DFT results

Calculations on wurtzite Al₀.₆₇Sc₀.₃₃N doped with 8.33% Ga on the cation sites ((0001) layer biaxially strained by 0%, one Al₂₈Sc₁₆Ga₄N₄₈ quasirandom cell, no configurational averaging) with r²SCAN+rVV10 yield a mean Born effective charge of nitrogen at right angles to the c axis of -2.76 e and a mean Z*_∥(N), parallel to c of -2.93 e.
With r²SCAN+rVV10, we obtain for wurtzite AlN with Sr on 12.5% of the cation sites and Ti on 12.5% of the cation sites (stress-free, one quasi-random Al36Sr6Ti6N48 cell) a mean Born effective charge of nitrogen at right angles to the c axis of -2.70 e and a mean Z*_∥(N), parallel to c of -2.81 e.
With r²SCAN+rVV10, we obtain for wz-AlN:Zn,Hf with 16.7% Zn and 16.7% Hf as percentages of all cation sites ((0001) layer biaxially strained by +2%, one Al₃₂Zn₈Hf₈N₄₈ quasirandom cell, no configurational averaging) a mean Born effective charge of nitrogen at right angles to the c axis of -2.67 e and a mean Z*_∥(N), parallel to c of -2.91 e.
Calculations on wz-AlN:Mg,W with 6.25% Mg and 2.08% W as percentages of all cation sites (fully relaxed Al₄₄Mg₃WN₄₈ supercell, one special quasi-random structure) with r²SCAN+rVV10 yield a mean Born effective charge of nitrogen at right angles to the c axis of -2.52 e and a mean Z*_∥(N), parallel to c of -2.70 e.
Calculations on wurtzite-type Al₀.₇₅Sc₀.₂₅N containing Zr at 6.25% of cation sites and charge-balancing cation vacancies at 2.08% of cation sites ((0001) layer biaxially strained by -2%, one Al₃₂Sc₁₂Zr₃N₄₈ quasirandom cell, no configurational averaging) with r²SCAN+rVV10 yield a mean Born effective charge of nitrogen at right angles to the c axis of -2.76 e and a mean Z*_∥(N), parallel to c of -2.93 e.
Calculations on wurtzite Al₀.₈₃Sc₀.₁₇N doped with 4.17% In on the cation sites (fully relaxed Al₃₈Sc₈In₂N₄₈ supercell, one special quasi-random structure) with r²SCAN+rVV10 yield a mean Born effective charge of nitrogen at right angles to the c axis of -2.65 e and a mean Z*_∥(N), parallel to c of -2.80 e.
With r²SCAN+rVV10, we obtain for wurtzite Al₀.₆₇Sc₀.₃₃N doped with 12.5% B on the cation sites (fully relaxed Al₂₆Sc₁₆B₆N₄₈ supercell, one special quasi-random structure) a mean Born effective charge of nitrogen at right angles to the c axis of -2.80 e and a mean Z*_∥(N), parallel to c of -2.90 e.
With r²SCAN+rVV10, we obtain for wurtzite Al₀.₆₇Sc₀.₃₃N co-doped with Ti on 8.33% of cation sites and C on 8.33% of anion sites (fully relaxed Al₂₈Sc₁₆Ti₄C₄N₄₄ supercell, one special quasi-random structure) a mean Born effective charge of nitrogen at right angles to the c axis of -2.86 e, a mean Z*_∥(N), parallel to c of -3.02 e, a mean Born effective charge of carbon at right angles to the c axis of -2.93 e and a mean Z*_∥(C), parallel to c of -3.41 e.
Calculations on wurtzite Al₀.₇₅Sc₀.₂₅N doped with 2.08% Gd on the cation sites (fully relaxed Al₃₅Sc₁₂GdN₄₈ supercell, one special quasi-random structure) with r²SCAN+rVV10 yield a mean Born effective charge of nitrogen at right angles to the c axis of -2.72 e and a mean Z*_∥(N), parallel to c of -2.88 e.
With r²SCAN+rVV10, we obtain for wurtzite Al₀.₇₅Sc₀.₂₅N doped with 8.33% Ga on the cation sites ((0001) layer biaxially strained by -3%, one Al₃₂Sc₁₂Ga₄N₄₈ quasirandom cell, no configurational averaging) a mean Born effective charge of nitrogen at right angles to the c axis of -2.71 e and a mean Z*_∥(N), parallel to c of -2.82 e.
With r²SCAN+rVV10, we obtain for wz-AlN:Sr,Hf with 8.33% Sr and 8.33% Hf as percentages of all cation sites (fully relaxed Al₄₀Sr₄Hf₄N₄₈ supercell, one special quasi-random structure) a mean Born effective charge of nitrogen at right angles to the c axis of -2.64 e and a mean Z*_∥(N), parallel to c of -2.81 e.